Formula & System & Functional & Remark & Log10 of an upper bound on the rate constant in s⁻¹ (300 °C, in 100 Pa of N2) \\
\hline
the gas-phase reaction AlH(CH3)F → AlH(CH3) + F & - & a collision-limit estimate on r2SCAN-D4//PBE0-D3(BJ) with Lindemann falloff & not checked against measurements & -42.6 \\
gas-phase reaction CH3CH(CH3)NCHCHO → CH3C(CH3)NCHCHO + H & - & a collision-limit estimate on r2SCAN-D4//PBE0-D3(BJ) with Lindemann falloff & not checked against measurements & -9.2 \\
gas-phase reaction WOBr2 → WOBr + Br & - & a collision-limit estimate on PBE0-D3(BJ) with Lindemann falloff & not checked against measurements; a ground state's spin is unsure & -21.7 \\
gas-phase reaction BH2I → BHI + H & - & a collision-limit estimate on r2SCAN-D4//PBE0-D3(BJ) with Lindemann falloff & not checked against measurements & -25.4 \\
the gas-phase reaction Al(acac)Cl2 → Al(CH3C(O)CHC(CH2)O)Cl2 + H & acac: acetylacetonate & a collision-limit estimate on PBE0-D3(BJ) with Lindemann falloff & not checked against measurements & -17.5 \\
gas-phase reaction Al(C2H5)I2 → Al(C2H5)I + I & - & a collision-limit estimate on ωB97M-V//PBE0-D3(BJ) with Lindemann falloff & not checked against measurements & -13.4 \\
gas-phase reaction CHICO → CHCO + I & - & a collision-limit estimate on r2SCAN-D4//PBE0-D3(BJ) with Lindemann falloff & not checked against measurements & -6.3 \\
gas-phase reaction AlHBr2 → AlHBr + Br & - & a collision-limit estimate on ωB97M(2)//PBE0-D3(BJ) with Lindemann falloff & not checked against measurements & -25.3 \\
gas-phase reaction SiI3N(C(CH3)(NCH(CH3)2))(CH(CH3)2) → SiI3N(C(CH3)(NCH(CH3)2))(CHCH3) + CH3 & - & a collision-limit estimate on PBE0-D3(BJ) with Lindemann falloff & not checked against measurements & -8.4 \\
the gas-phase reaction AlH2(iPr-amd) → AlH2(CH3) + CH3CH(CH3)NC(CH3)NCHCH3 & iPr-amd: N,N'-diisopropylacetamidinate & transition-state theory on PBE0-D3(BJ) with Lindemann falloff & the same calculation in ωB97M-V missed its lab check on main-group rates; the saddle lies below the separated products; a bond opens before this saddle, over an unknown barrier & -7.4 \\
gas-phase reaction CH2CHCCH → CHCHCCH + H & - & a collision-limit estimate on ωB97M-V//PBE0-D3(BJ) with Lindemann falloff & not checked against measurements & -26.2 \\
gas-phase reaction Al(EtCp)I2 → AlHI2 + cyclo[C(CHCH3)CHCHCHCH] & - & transition-state theory on r2SCAN-D4//PBE0-D3(BJ) with Lindemann falloff & the same calculation in ωB97M-V missed its lab check on main-group rates; the saddle lies below the separated products; a bond opens before this saddle, over an unknown barrier & -2.0 \\
gas-phase reaction CoH(PF3)4 → Co(PF3)4 + H & - & a collision-limit estimate on ωB97M(2)//PBE0-D3(BJ) with Lindemann falloff & not checked against measurements; far from the other functionals & -14.6 \\
gas-phase reaction SiBr4 → SiBr3 + Br & - & a collision-limit estimate on ωB97M(2)//PBE0-D3(BJ) with Lindemann falloff & not checked against measurements & -17.3 \\
gas-phase reaction Co(acac)2 → Co(CH3C(O)CHCO)(acac) + CH3 & acac: acetylacetonate & a collision-limit estimate on ωB97M-V//PBE0-D3(BJ) with Lindemann falloff & not checked against measurements; spin-contaminated; a ground state's spin is unsure & -13.5 \\
gas-phase reaction Mo(acac)3 → Mo(CH3C(O)CHC(CH2)O)(acac)2 + H & acac: acetylacetonate & a collision-limit estimate on ωB97M-V//PBE0-D3(BJ) with Lindemann falloff & not checked against measurements & -16.3 \\